When Hf₀.₅Zr₀.₅O₂, o-phase, Pbca, antipolar (on a (101) polar-phase template at +1% epitaxial strain, in its own energetically favored orientation, one Hf₁₆Zr₁₆O₆₄ quasirandom configuration) is calculated with HSE06 on r2SCAN+rVV10 geometries (remark: not checked against measurements), the energy of the highest filled state with respect to the polar Pca2_1 film's, with the anions as the alignment reference is -0.12 eV and the E_CBM − E_CBM(polar Pca21 film), aligned at the anions is -0.22 eV.
When antipolar orthorhombic (Pbca) Hf0.5Zr0.5O2 with Sn on 6.25% of the cation sites (clamped to the polar phase's (001) plane at +2% biaxial strain, in its own lowest orientation, one quasi-random Hf15Zr15Sn2O64 cell) is calculated with HSE06 on r2SCAN+rVV10 geometries (remark: not checked against measurements), the energy of the highest filled state with respect to the polar Pca2_1 film's, with the anions as the alignment reference is -0.11 eV and the E_CBM − E_CBM(polar Pca21 film), aligned at the anions is -0.18 eV.